DFT results

Hf$_{3}$PdCoAuAl$_{3}$ in P-6; PBEsol; density of states N(E) averaged over approximately E$_F$ ± 0.2 eV: 0.367 states/eV per atom
CrCo2Ge in P4/mmm; WC; density of states N(E) averaged over approximately E$_F$ ± 0.2 eV: 0.494 states/eV per atom; average electron speed at the Fermi level: 2.469 10⁵ m/s; spin polarization near E$_F$: 93.70 %; highest spin magnetic moment among all atomic sites: 1.991 μB
Co$_3$NiPd$_4$ in No. 25, -0.5% axial strain in the [010] direction; PBEsol; density of states N(E) averaged over approximately E$_F$ ± 0.2 eV: 1.171 states/eV per atom; spin polarization near E$_F$: -76.88 %; highest spin magnetic moment among all atomic sites: 1.990 μB; energy relative to the unstrained structure: 0.260 meV atom⁻¹; stress along the uniaxial loading direction (positive for tension): -1.411 GPa
Ag$_7$Al in No. 2; PBEsol; density of states N(E) averaged over approximately E$_F$ ± 0.2 eV: 0.272 states/eV per atom
Ga$_2$SeY$_2$ in No. 166, (0001) in-plane biaxial strain of +1.5%; r2SCAN; density of states N(E) averaged over approximately E$_F$ ± 0.2 eV: 0.224 states/eV per atom; energy relative to the unstrained structure: 5.555 meV atom⁻¹; mean in-plane stress σ$_∥$ (positive = tensile): 2.647 GPa
GeHf$_5$Sn$_2$Zr in No. 38; r2SCAN; density of states N(E) averaged over approximately E$_F$ ± 0.2 eV: 0.334 states/eV per atom
PtRu in No. 123; HSE06; density of states N(E) averaged over approximately E$_F$ ± 0.2 eV: 0.914 states/eV per atom; average electron speed at the Fermi level: 7.283 10⁵ m/s
TiRhPdGa in F-43m; HSE06; density of states N(E) averaged over approximately E$_F$ ± 0.2 eV: 0.562 states/eV per atom; average electron speed at the Fermi level: 4.479 10⁵ m/s